Calculated properties

Task: estimate the r2SCAN, for the best-conducting or the mean polarisation result for tetragonal Sn<sub>5</sub>SbTe<sub>4</sub> (I4/mmm, No. 139) (remark: above a zero of ε1 at 0.40 eV that is too damped to count).
Answer: energy ħω_pl of the lowest plasma resonance (highest-conductivity or mean polarisation) 14.75 eV

Task: estimate the r2SCAN, for the best-conducting or the mean polarisation result for cubic InHg<sub>7</sub> (Fm-3m, No. 225) (remark: above a zero of ε1 at 1.46 eV that is too damped to count).
Answer: energy ħω_pl of the lowest plasma resonance (highest-conductivity or mean polarisation) 9.19 eV